Calculated properties

TaRhCuGa (F-43m), (110)-oriented surface, 10.8 Å film by rMS-RPBEl (remark: doubtful: it includes the strain energy of another functional's geometry) -> γ_surf 1.90 J m⁻²
TaRuO4 (I41md), (100)-oriented surface, 10.2 Å film by r2SCAN+rVV10 -> γ_surf 1.54 J m⁻²
LaRhAsF (P4/nmm), (101)-oriented surface, 10.9 Å film by rVV10 (remark: doubtful: it includes the strain energy of another functional's geometry) -> γ_surf 1.11 J m⁻²
Ag2Al (P21/m), (010)-oriented surface, 10.4 Å film by r2SCAN meta-GGA -> γ_surf 1.05 J m⁻²
IrPt (P4/nmm), (100)-oriented surface, 6.8 Å film by HSE06 hybrid DFT (remark: doubtful: it includes the strain energy of another functional's geometry) -> γ_surf 2.66 J m⁻²
Li3AlGa2O6 (Cm), (010)-oriented surface, 13.8 Å film by MACE-MPA-0 (machine-learned potential) -> γ_surf 0.72 J m⁻²
ordered AlAs0.4Sb0.6 (R3m), (11-20)-oriented surface, 6.3 Å film by r2SCAN+SOC (remark: doubtful: it includes the strain energy of another functional's geometry) -> γ_surf 0.70 J m⁻²
Cd3ZnS4 (R3m), (11-20) surface, 4.0 Å film by PET-OMat-S (machine-learned potential) -> γ_surf 0.27 J m⁻²
Sc2TiRu3Si3 (Amm2), (010)-oriented surface, 11.6 Å film by r2SCAN meta-GGA -> γ_surf 2.31 J m⁻²
PtAu (P4/nmm), (001)-oriented surface, 8.1 Å film by HSE06 hybrid DFT (remark: doubtful: it includes the strain energy of another functional's geometry) -> γ_surf 1.02 J m⁻²
CsCrTe2 (R-3m), (11-20)-oriented surface, 8.3 Å film by SevenNet-0 (machine-learned potential) -> γ_surf 0.25 J m⁻²
ordered Hg0.75Zn0.25Te (R3m), (11-20)-oriented surface, 9.1 Å film by DFT (PBEsol) -> γ_surf 0.17 J m⁻²
Ti2CoIn (C2/m), (100)-oriented surface, 12.3 Å film by DFT-LDA (remark: doubtful: it includes the strain energy of another functional's geometry) -> γ_surf 1.89 J m⁻²
IrPt3Sb8 (R-3), (0001)-oriented surface, 7.5 Å film by DFT (PBEsol) -> γ_surf 1.16 J m⁻²
BaAu2ZnIn (I-4m2), (100)-oriented surface, 6.7 Å film by PET-OMat-S (machine-learned potential) -> γ_surf 0.57 J m⁻²
strontium molybdate (P21/c), (001)-oriented surface, 10.5 Å film by DFT-LDA (remark: doubtful: it includes the strain energy of another functional's geometry) -> γ_surf 0.46 J m⁻²
BaTeS3 (Pnma), (001)-oriented surface, 16.5 Å film by WC (remark: doubtful: it includes the strain energy of another functional's geometry) -> γ_surf 0.33 J m⁻²
V3Ru2 (P4/mmm), (110)-oriented surface, 8.4 Å film by r2SCAN+rVV10 -> γ_surf 3.09 J m⁻²
MgZrZn2 (P4/mmm), (110)-oriented surface, 8.7 Å film by DFT (PBEsol) -> γ_surf 1.32 J m⁻²
barium hexafluoronickelate(IV) (R-3m), (11-20)-oriented surface, 3.7 Å film by HISS+SOC (remark: doubtful: it includes the strain energy of another functional's geometry) -> γ_surf 0.27 J m⁻²
Co4NiAl5 (P4/mmm), (110)-oriented surface, 4.0 Å film by MACE-MPA-0 (machine-learned potential) -> γ_surf 2.09 J m⁻²
Ag2CuInSe4 (I-42m), (100) surface, 3.6 Å film by r2SCAN meta-GGA -> γ_surf 0.21 J m⁻²
YAgS2 (P2/m), (100)-oriented surface, 19.4 Å film by HSE06 hybrid DFT -> γ_surf 0.32 J m⁻²
CaPtAl (Pbcm), (010)-oriented surface, 3.8 Å film by r2SCAN+SOC (remark: doubtful: it includes the strain energy of another functional's geometry) -> γ_surf 1.39 J m⁻²